Simulation summary

Compound & Symmetry & Case & Functional & Remark & Result \\
\hline
InSeS$_2$ & P1, triclinic & - & PET-OMat-S+D3(BJ) (machine-learned potential) & - & formation energy -0.33 eV/atom \\
CdZnSn2As4 & I-4 & at 3 GPa & PBE0-1/3 & - & calculated smallest direct gap 1.836 eV \\
Nb2MoRu & P4/mmm & - & vdW-DF-cx & - & volume 16.0 Å³/atom \\
Sr2AuP & Fm-3m & - & PBEsol+D3 & - & lowest optical phonon at the zone centre (negative if imaginary) 78.30 cm⁻¹ \\
MnFeCoSi & F-43m & - & MACE-MPA-0 (machine-learned potential) & without LO-TO splitting & highest zone-center phonon frequency 309 cm-1 \\
Zn$_6$ZrHfY$_4$ & C2/m, monoclinic & - & HSE06 hybrid DFT & - & calculated band gap 0.00 eV \\
Ag4Cl3Br & I-42m & -0.75% uniaxial strain along [001] & r2SCAN meta-GGA & - & volume 27.7 Å³/atom \\
hexabromodisilane (SiBr$_3$) & R$\bar{3}$, rhombohedral & at 4 GPa & evGW@r2SCAN & doubtful: the step to a band edge, which was taken from another method's bands, may not hold here & calculated band gap 6.51 eV \\
Ru$_2$Nb$_2$CN$_2$ & Imm2, orthorhombic & - & r2SCAN+SOC & - & volume 11.3 Å³/atom \\
CaSr2As2 & P-3m1 & - & evGW0@r2SCAN & - & calculated band gap 1.51 eV \\
RbKNaSb & F-43m & - & MACE-MPA-0 (machine-learned potential) & - & bulk modulus 13 GPa \\
K4SeSO6 & P3m1 & -2% biaxial strain in the (0001) plane & DFT (PBEsol) & - & lowest optical phonon at the zone centre (negative if imaginary) -72.42 cm⁻¹; mean electronic relative permittivity 2.620; long-wavelength refractive index (mean over directions) 1.619; birefringence (extraordinary less ordinary index) -0.044 \\